| compound | space group | case | functional | remark | result |
|---|---|---|---|---|---|
| La2Pt2O5 | P42/m | N on O's site | r2SCAN, against HSE06's band edges | - | donor ionisation energy (EC − ED) 2.68 eV; acceptor energy level EA measured from the top of the valence band 1.51 eV; ionization energy of the deepest defect level, measured from the nearer band edge 1.51 eV; acceptor-related emission peak energy 1.26 eV; classical carrier capture barrier ΔEb 0.81 eV |
| GaP2O2N3 | Pbam, No. 55 | silicon at the gallium position | r2SCAN, against HSE06's band edges | - | donor ionisation energy (EC − ED) 0.58 eV; acceptor energy level EA measured from the top of the valence band 4.01 eV; ionization energy of the deepest defect level, measured from the nearer band edge 0.58 eV |
| MgZnTeSe | R3m, No. 160 | hydrogen interstitial defect | r2SCAN, against HSE06's band edges | - | donor ionisation energy (EC − ED) 1.25 eV; ionization energy of the deepest defect level, measured from the nearer band edge 0.92 eV; acceptor energy level EA measured from the top of the valence band 0.92 eV; ΔE_form(H_i, q = +1) at the VBM 1.31 eV |
| Na3TeF | Pm-3m, No. 221 | hydrogen interstitial defect | r2SCAN+rVV10, against HSE06's band edges | - | donor ionisation energy (EC − ED) 1.27 eV; acceptor energy level EA measured from the top of the valence band 2.38 eV; ionization energy of the deepest defect level, measured from the nearer band edge 1.27 eV; ΔE_form(H_i, q = +1) at the VBM 0.70 eV |
| CuBe2AlS4 | I-4, No. 82 | nickel at the copper position | r2SCAN, against HSE06's band edges | - | donor ionisation energy (EC − ED) 2.40 eV; ionization energy of the deepest defect level, measured from the nearer band edge 1.05 eV; acceptor energy level EA measured from the top of the valence band 2.54 eV; classical carrier capture barrier ΔEb 4.14 eV; acceptor-related emission peak energy 2.13 eV |
| AlPaBr6Cl2 | C2 | Se on Br's site | r2SCAN+rVV10, against HSE06's band edges | relaxed again to a volume 11% smaller than its try's | donor ionisation energy (EC − ED) 1.94 eV; acceptor energy level EA measured from the top of the valence band 1.76 eV; ionization energy of the deepest defect level, measured from the nearer band edge 1.38 eV; classical carrier capture barrier ΔEb 0.47 eV |
| CuHgBeInTe4 | I-4 | interstitial H | r2SCAN, against HSE06's band edges | - | donor ionisation energy (EC − ED) 0.64 eV; acceptor energy level EA measured from the top of the valence band 0.74 eV; ionization energy of the deepest defect level, measured from the nearer band edge 0.64 eV; ΔE_form(H_i, q = +1) at the VBM 1.18 eV |
| MgCd5Sn6As12 | C2, No. 5 | indium at the cadmium position | a hydrogen-like model (on r2SCAN's band mass) | a hydrogen-like estimate | donor ionisation energy (EC − ED) 0.00 eV; ionization energy of the deepest defect level, measured from the nearer band edge 0.00 eV |